Calculated properties

| Compound | Space group | Functional | Formation enthalpy [eV atom⁻¹] |
|---|---|---|---|
| orthorhombic Ni3Ir3Ga2 | Pmmm | r2SCAN meta-GGA | -0.20 |
| monoclinic Ag5Zn4Ga2 | C2/m | r2SCAN meta-GGA | 0.02 |
| Cu4AuGa | Pmmn | r2SCAN meta-GGA | -0.07 |
| Pd5InSn | P4/mmm | r2SCAN meta-GGA | -0.49 |
| tetragonal Ti3NiZn2 | P4mm | r2SCAN meta-GGA | -0.27 |
| cubic RbPuO3 | Pm-3m | r2SCAN meta-GGA | -2.76 |
| monoclinic C6H2NF5 | Cc | r2SCAN+rVV10 | -0.72 |
| orthorhombic Hg2Zn2O2(SeO4)2·H2O | Pbcm | r2SCAN meta-GGA | -0.94 |
| tetragonal Rb2PdBr5 | P4/mmm | r2SCAN+rVV10 | -1.22 |
| tetragonal CrNi4 | I4/m | r2SCAN meta-GGA | 0.04 |
| monoclinic Rb2CrSnCl6 | C2/m | r2SCAN+U+rVV10 | -1.65 |
| triclinic C15H16ClCuN3O2 | P-1 | r2SCAN+rVV10 | -0.15 |
| triclinic NiV5(PO4)6 | P1 | r2SCAN+U | -2.42 |
| Ra(OH)2·H2O | Pmc21 | r2SCAN+rVV10 | -1.61 |
| ScMgSn | Pnma | r2SCAN meta-GGA | -0.48 |
| Nb7Te12 | C2/m | r2SCAN+rVV10 | -0.54 |